| Crystal | System | Theory | Remark | Result |
|---|---|---|---|---|
| bixbyite In2O3 | nearest-neighbor Mo(In)–Ga(In) pair, charge +2, spin 1/2, on the In site with 6 O at a mean 2.19 Å and the In site with 6 O at a mean 2.19 Å, about C1 symmetry, nucleus: Mo with 6 O at 1.82 to 2.21 Å, part of the defect and with the most spin | hybrid DFT (HSE06) | transition-metal guests' couplings missed their lab check; the orbital term is left out, and may be large | principal ⁹⁵Mo hyperfine value (smallest in size) 47.5 MHz; principal ⁹⁵Mo hyperfine value (middle in size) 71.8 MHz; principal ⁹⁵Mo hyperfine value (largest in size) 165 MHz; core-polarization part of the isotropic ⁹⁵Mo hyperfine coupling 19.1 MHz |
| interfacial diffusion of Al at the Rh(111)/β-Si3N4(0001) coincidence interface | matched at 25:3 surface cells, rotated by 30°, Si3N4 strained by 2% and 2% | DFT (PBEsol) | the same calculation in r2SCAN missed its lab check; an idealized interface | segregation energy from its most stable site in bulk Rh (negative if bound) -0.39 eV |
| initially clean (010) facet of α-phase MoO3 with HBr adsorbed to a surface density of 7.0 × 10¹⁴ molecules/cm² | 1.29 nm² cell | r²SCAN+rVV10 | a rebuilt layer, which a real surface needn't reach; the slab may be too thin | mean Bader charge before the modification (lifted surface Mo bonded to 3 Br of the added atoms) 2.80 e; mean Bader charge after the modification (lifted surface Mo bonded to 3 Br of the added atoms) 2.39 e; mean length of the intact back bonds to O before the modification (lifted surface Mo bonded to 3 Br of the added atoms) 2.180 Å; mean length of the intact back bonds to O after the modification (lifted surface Mo bonded to 3 Br of the added atoms) 1.708 Å |
| non-crystalline Al2O3 carrying 7.2 OH per nm² of surface | surface Al atom (bonded to 5 O, and to O of the adsorbate; 1.9 Å below the adsorbate-free surface's top heavy atom) beside intact adsorbed SiPh(OMe)3, coverage 0.45 per nm² | HSE06 ΔSCF on r²SCAN+rVV10 geometries | its lab check passed, but had no case like this; one small patch, and a learned potential made the glass; the surface is metastable, as it has a lower form; its calibration, in a metal, may not carry over | core-level Al 2p3/2 binding energy (from the vacuum level of the adsorbate-free surface, calibrated to one measured line) 79.95 eV |
| amorphous SiO2 with one added W atom | charge +3, mean over cells' lowest sites | DFT (r2SCAN) | this method missed its lab check; a learned potential made the glass | distance from W to its nearest atom 2.02 Å |
| non-crystalline InGaZnO4 carrying 6.9 OH per nm² of surface | surface Ga atom (bonded to 4 O, and to Cl of the adsorbate; 2.3 Å below the adsorbate-free surface's top heavy atom) beside the adsorbed product of the step O-H* + O-ZrCl3* → (O)2ZrCl2* + HCl (earlier: ZrCl4 binds at O-H and loses Cl as HCl), coverage 0.86 per nm² | r²SCAN+rVV10 | one small patch, and a learned potential made the glass; the surface is metastable, as it has a lower form; the product may have lower forms | shortest bond length Ga-O 1.85 Å; longest bond length Ga-O 1.95 Å; bond length Ga-Cl (to the adsorbate) 2.60 Å |
| monoclinic HfO2 | nearest-neighbor Ta(Hf)–C(O) pair, in its lowest form at each charge | DFT (r2SCAN) | not checked against measurements | relaxation volume (charge -2, Fermi level at the valence band top) 7.3 Å³; relaxation volume (charge -2, Fermi level at the conduction band bottom) 5.5 Å³ |
| substitutional S on Si sites at the MoSi2(110)/TiN(111) interface (tetragonal MoSi2, Ti-terminated TiN) | substituting for Si 0.5 Å from the interface plane, one solute atom per 0.71 nm², matched at 4:9 surface cells, rotated by 0.1°, TiN strained by 0.9% and 0.6% | DFT (r2SCAN) | not checked against measurements; an idealized interface, with no sites tried inside the TiN | segregation energy from a substitutional site in bulk MoSi2 (negative if bound) -0.82 eV |